Calculated properties

| compound | system | method | remark | stable charge with the Fermi level at the VBM of 4H-SiC [e] | stable charge with the Fermi level at the CBM of 4H-SiC [e] |
|---|---|---|---|---|---|
| P on C's site with added H near the interface of SiO2 on the polar faces of 4H-SiC | 3.8 Å into the 4H-SiC from interface 1, the Si face, (0001), of 4H-SiC against SiO2 | TASK | one site in one model; shallow levels aren't counted; the passivant doesn't stay bonded at the defect | 2 | 0.00 |